Computed values

BLYP gives CoNbO4 in C2/m, no. 12 (remark: doubtful: it includes the strain energy of another functional's geometry) a formation energy of -2.05 eV atom⁻¹. PBEsol predicts that PbAs2O6 in P-31m has a second-order elastic constant C44 of 49.26 GPa, a Poisson's ratio (Hill) of 0.301, a polycrystalline longitudinal sound velocity of 5.508 km/s, a polycrystalline shear wave velocity of 2.940 km/s and an elastic Debye temperature θD of 416.0 K. HSEsol gives the (0001) surface of alpha-quartz GeO2 in P3221 (11.4 Å film) an electron affinity χ of 4.22 eV. revPBE predicts that the (11-20) surface of CuPt-type Ga2AsSb (8.5-Å-thick slab) (remark: doubtful: it includes the strain energy of another functional's geometry) has a surface energy per unit area of 0.38 J/m^2. HSEsol gives ZnGeAsP in I2_12_12_1, no. 24 (remark: doubtful: it includes the strain energy of another functional's geometry) an alloy formation enthalpy from the I-42d parent compounds ZnGeP2 and ZnGeAs2 of 6.696 meV atom⁻¹. PBEsol+D3(BJ) predicts that a freestanding sheet of Sb2Te3 in Pnma, no. 62 (1-layer) has an electron affinity χ of 4.11 eV. RPBE gives the (110) surface of zircon-type ScPO4 in I41/amd (7.0 Å film) an ionization potential of 7.56 eV. LDA predicts that the (0 0 1) surface of CrB-type CaSi (9.7-Å-thick slab) (remark: doubtful) has a D(E) averaged from about 0.2 eV below to about 0.2 eV above EF of 0.266 states/eV per atom. SCAN predicts that a neutral S vacancy (next to 1 Hf and 2 Pt) in HfPtS2Se2 in Pm (24-atom cell, from the pure elements) (remark: doubtful: it includes the strain energy of another functional's geometry) has an E_f of 1.90 eV. PBEsol predicts that a neutral Pt vacancy (next to 6 Ga and 6 Pt) in Pt5Ga3 in Cmmm (32-atom cell) has a D(E) averaged from about 0.4 eV below to about 0.4 eV above EF of 0.322 states/eV per atom. PET-MAD-S 1.6 (machine-learned potential) predicts that the point defect Se_{Br} in In2BrI in Amm2, no. 38 (site fraction 1/6) has a substitution energy of 0.89 eV. HSE03 gives the point defect F_{O} (site 5 of 7) in SnP2O7 in P-1, no. 2 (site fraction 1/28) a calculated max. energy gap near EF of 3.172 eV, a calculated HOMO-LUMO energy gap ΔEHL of 1.160 eV, a net μ_spin per cell of 1 Bohr magnetons and a maximum atom-resolved spin moment of 0.168 Bohr magnetons. r2SCAN gives the point defect V_{C}^0 (site 1 of 3) in GeSi3C3Sn in P3m1, no. 156 (32-atom simulation cell) a D(E) averaged from about 0.4 eV below to about 0.4 eV above EF of 0.092 states/eV per atom. PBE predicts that the (1 0 0) surface of TaNb3N4 in Imm2, no. 44 (4.4-Å-thick slab) has a vacuum work function of 3.59 eV. revPBE predicts that the (010) surface of Sn3GeSi2 in Imm2 (8.6 Å film, hydrogen-capped) has a calculated Eg (direct) of 0.293 eV. PBE gives SrSnO3 in Imma a calculated max. energy gap near EF of 1.638 eV and a calculated HOMO-LUMO energy gap ΔEHL of 1.638 eV. Experiment gives SrSnO3 (Pnma) an optical gap of 3.88 eV (298 K, direct allowed, undoped sample, UV-visible absorption). PBEsol predicts that Ge7C in P-43m, no. 215 has a D(E) averaged from about 0.4 eV below to about 0.4 eV above EF of 0.117 states/eV per atom. LDA gives Sc2TiRu3 in P-3m1 (remark: doubtful) a D(E) averaged from about 0.4 eV below to about 0.4 eV above EF of 0.629 states/eV per atom. RPBE gives a freestanding sheet of W3S4Se2 in Cm, no. 8 (1-layer) (remark: doubtful) an electron affinity χ of 3.88 eV. SevenNet-0 (machine-learned potential) predicts that the (11-20) surface of In3PAsSb in P3m1, no. 156 (4.4-Å-thick slab) has a surface energy per unit area of 0.32 J/m^2. LDA predicts that the point defect Li_{i}^0 in willemite-II Si3N4 in I-43d, no. 220 (nitrogen-rich, 28 atoms/cell) (remark: doubtful: it includes the strain energy of another functional's geometry) has an E_f of 3.62 eV. WC gives LiGaS2 in I-42d, no. 122 a CBM effective mass of 0.33 m_e. PBE gives CuMgZnGaS4 in I-4, no. 82 a formation energy of -0.85 eV atom⁻¹. HSEsol predicts that the (010) surface of HfSnO4 in Pnc2 (9.8 Å film) has a calculated band gap of 3.95 eV. PBE predicts that KSbSe2 in P2/c has a CBM effective mass of 0.39 m_e. PBE0@PBE predicts that SiCO4 in Cc, no. 9 has a calculated Eg (direct) of 9.277 eV. PBE predicts that Mo substituting for Fe in AlFeCo2 in P4/mmm (25% Mo) has a D(E) averaged from about 0.4 eV below to about 0.4 eV above EF of 0.642 states/eV per atom, a spin polarization near the Fermi level of 2.39 %, a net μ_spin per cell of 16.51 Bohr magnetons and a maximum atom-resolved spin moment of 2.756 Bohr magnetons. PBE predicts that gamma-LiFeO2 in I4_1/amd, no. 141 (remark: not the ground state) has a D(E) averaged from about 0.2 eV below to about 0.2 eV above EF of 0.638 states/eV per atom, a spin polarization near the Fermi level of -29.20 % and a maximum atom-resolved spin moment of 3.071 Bohr magnetons. Experiment gives it an ordered moment of 4.5 μB (tetragonal, for Fe, 77 K). PBEsol predicts that the (0 1 0) surface of CGeSi4 in Imm2, no. 44 (5.4-Å-thick slab) has a mean distance to the closest neighbouring atom of 2.146 Å, a vertical distance between the film's topmost and bottommost nuclei of 4.567 Å and a shortest interatomic contact of 1.883 Å. PBE predicts that ZnTe in F-43m has a formation energy of -0.46 eV atom⁻¹. Experiment gives ZnTe (F-43m) a formation enthalpy of -120.5 kJ/mol (zincblende, 298 K). SevenNet-l3i5 (machine-learned potential) gives Cd3SeTe2 in Imm2, no. 44 a mean atomic volume of 34.2 Å³ per atom. PET-OMat-S (machine-learned potential) predicts that the (110) surface of B2 WMo in Pm-3m (13.3 Å film) has a surface energy per unit area of 3.00 J/m^2.